Calculated properties

| Formula | Space group | Method | Result |
|---|---|---|---|
| hexagonal Au2Ca2AsP | No. 187 | HSE06 | computed Eg (with SOC) 0.00 eV |
| AgCuNi2F8 | Cmmm | r2SCAN+U | mean net atomic charge of Ag from Bader analysis 1.27 e; mean net atomic charge of Cu from Bader analysis 1.48 e; mean net atomic charge of Ni from Bader analysis 1.52 e; mean net atomic charge of F from Bader analysis -0.72 e |
| cubic La2SrSe4 | No. 227 | r2SCAN+rVV10 | shear modulus 7.7 GPa; Young's modulus (Y) 21.8 GPa; Poisson's ratio 0.42; theoretical density 4.53 g cm⁻³; K 45.0 GPa; A^U 4.3 |
| WCo2Rh | Amm2 | r2SCAN | mean net atomic charge of W from Bader analysis 0.84 e; mean net atomic charge of Co from Bader analysis -0.10 e; mean net atomic charge of Rh from Bader analysis -0.65 e |
| tetragonal Ru5W2TiB2 | No. 127 | r2SCAN | real part of the dielectric function at 633 nm 24; dielectric loss factor ε″ at 633 nm wavelength 29 |
| hexagonal Au6LaBa2 | No. 191 | r2SCAN | bulk elastic modulus 60 GPa |
| CsNaC2 | Pbcm | r2SCAN | Bader volume averaged over Cs sites 39.1 Å3; Bader volume averaged over Na sites 9.5 Å3; Bader volume averaged over C sites 22.4 Å3 |
| monoclinic Pd3NiHf3As4 | No. 6 | r2SCAN | shear modulus 58.1 GPa; Young's modulus (Y) 153 GPa; Poisson's ratio 0.32; theoretical density 10.5 g cm⁻³; K 138 GPa; A^U 0.21 |